Within GGA-PBE, MoNaO₂ in R3̄m, rhombohedral (remark: doubtful: it includes the strain energy of another functional's geometry) is found to have an energy of formation of -1.61 eV/atom.
InMn₃ in P6̄m2, hexagonal was studied in GGA-PBEsol (remark: doubtful), where its lattice constant a equals 2.818 Å, its lattice constant c equals 8.097 Å, its density equals 8.340 g/cm³, its mean distance to the nearest neighbour equals 2.487 Å and its mean distance from In to its 12 nearest neighbours equals 2.824 Å.
Within GGA-PBEsol, a (1 1 0)-oriented Sn₄Cu surface in Ccce, orthorhombic (8.3 Å thick film) is found to have a mean distance to the nearest neighbour of 2.653 Å, a distance between the film's outermost nuclei of 7.118 Å and a shortest distance between two atoms of 2.627 Å.
Within LDA, a neutral Se-on-Te antisite defect (SeTe) (site 2 of 2) in Mo₂SSeTe₂ in P3m1, trigonal (simulation box of 24 atoms) is found to have a calculated widest gap near the Fermi level of 0.428 eV and a calculated gap between filled and empty levels of 0.428 eV.
Within PET-OMat-S (machine-learned potential), a (1 0 0) slab of stishovite (silica) (8.5 Å thick film) is found to have a surface energy of 1.01 J/m2. As measured, SiO2 (phase not stated) has a mean surface energy of 0.287 J/m².
Within PET-OMAD-S+D3(BJ) (machine-learned potential), Sn₂HfS₆ in C2/m, monoclinic (remark: without LO-TO splitting) is found to have a top optical phonon of 335 cm-1.
WTiO₅ in Pmn2₁, orthorhombic was studied in GGA-PBE, where its hole mass (harmonic mean over directions) equals 2.364 m_e.
SnPbSi4Ge6 in C222 was studied in GFN1-xTB (tight binding), where its shear modulus (Hill average) equals 29.94 GPa, its Young's modulus (Hill average) equals 78.49 GPa and its highest zone-centre vibration of the computed cell equals 320.8 cm⁻¹.